| Crystal | Symmetry | Method | Resistivity times mean free path along worst axis [×10⁻¹⁶ Ω m²] |
|---|---|---|---|
| AlAu4Mn | C2/m, monoclinic | r2SCAN | 22.1 |
| SrPdPtAl5 | Imm2 | r2SCAN | 20.2 |
| Ag5CuLa6 | Cmmm, orthorhombic | r2SCAN | 15.9 |
| Ag5Ca4Ge3 | Cm, monoclinic | r2SCAN | 109 |
| Sn2Pd2Ba | P21/m, monoclinic | r2SCAN | 34.2 |
| Nb3Ta2B6 | Cmmm, orthorhombic | r2SCAN | 14.9 |
| PtRh3LaB | P6/mmm, hexagonal | r2SCAN | 18.8 |
| GaPd3Sr2 | P63/mmc, hexagonal | r2SCAN | 20.9 |